According to DFT-r2SCAN, PtRh9Ru2 (space group #123) has a density of electronic states at εF of 1.11 per eV per atom.
At the DFT-r2SCAN level, CuGa2Mg3Y3 (space group #189) shows a shear elastic modulus of 44.1 GPa, a modulus of elasticity of 108 GPa, a Poisson's ratio of 0.22, a ρ_calc of 4.54 g/cm3, a modulus of hydrostatic compression of 65.0 GPa and a universal anisotropy factor AU of 0.68.
At the DFT-HSE06 level, Ag3Cl8CoNa3 (space group #166) shows a calculated band-gap energy of 3.9 eV.
At the r²SCAN+rVV10 level, C10H23NOZn (space group P-1) shows a calculated smallest direct band-gap energy Eg,dir of 4.30 eV.